Computed values

Formula; System; Method; Remark; Result
anatase cell of 16 TiO2 units with 1 Dy and 1 Ta occupying Ti positions; most stable of the configurations tested, unstressed, P1 space group, axes in the ideal anatase setting with a ≤ b; PBEsol on r2SCAN+rVV10 geometries; not checked against measurements; "mean Ta Born charge Z* parallel to a 7.35 e; bb component of the Born effective charge tensor averaged over Ta sites 7.01 e; mean cc component of the Born effective charge tensor of Ta 6.95 e; mean O Born charge Z* parallel to a -3.12 e; bb component of the Born effective charge tensor averaged over O sites -3.14 e; mean cc component of the Born effective charge tensor of O -2.75 e"
8-formula-unit perovskite SrHfO3 cell containing 1 Zn and 2 Ta in place of Hf atoms; lowest-energy configuration found, zero stress, space group P-1, pseudocubic axes with a ≤ b ≤ c; PBEsol on r2SCAN+rVV10 geometries; not checked against measurements; "mean Ta Born charge Z* parallel to a 6.92 e; bb component of the Born effective charge tensor averaged over Ta sites 6.61 e; mean cc component of the Born effective charge tensor of Ta 6.61 e; mean Hf Born charge Z* parallel to a 5.79 e; bb component of the Born effective charge tensor averaged over Hf sites 5.81 e; mean cc component of the Born effective charge tensor of Hf 5.80 e"